Calculated properties

| Crystal | Space group | Theory | Result |
|---|---|---|---|
| Zr2Pd3Pt4 | C2/m | DFT (r2SCAN) | mean atomic volume 16 A^3/atom |
| Cs2TiPo3O12 | R-3m | DFT (r2SCAN) | electric field gradient Vzz at Cs 0.27 ×10²¹ V/m²; electric field gradient asymmetry η at the cesium nucleus 0.00; size of the Cs NMR quadrupolar coupling CQ 0.023 MHz; position of the highest-frequency peak in the cesium NQR spectrum 0.005 MHz; electric field gradient Vzz at Ti -0.47 ×10²¹ V/m²; electric field gradient asymmetry η at the titanium nucleus 0.00 |
| CaAgZn11 | C2/m | DFT (r2SCAN) | closest Zn–Zn contact distance 2.55 Å; Ag–Zn nearest-neighbor distance 2.58 Å; Ca–Zn nearest-neighbor distance 3.17 Å |
| Ba2Au7Ga | P-4m2 | DFT (r2SCAN) | width of the hyperbolic frequency range 0.00 eV; interband ε2 averaged over 800–2500 nm 30 |
| Cs2Na2NpSe4 | C2/m | r2SCAN+rVV10 | magnetic moment per atom 0.3 μB per atom |
| Y2CuGe4O12 | P-1 | hybrid DFT (HSE06) | calculated band gap Eg 4.3 eV |
| MnCoNiSb | F-43m | DFT (r2SCAN) | bare plasma frequency ωpl 4.84 eV; rms Fermi velocity ⟨v_F²⟩^(1/2) 4.80 ×10⁵ m/s; figure of merit ρ0λ 13.2 ×10⁻¹⁶ Ω m²; spin polarization P of the electric current 72 % |
| Nb5P4 | I4/m | DFT (r2SCAN) | average Bader charge of Nb 1.01 e; average Bader charge of P -1.27 e |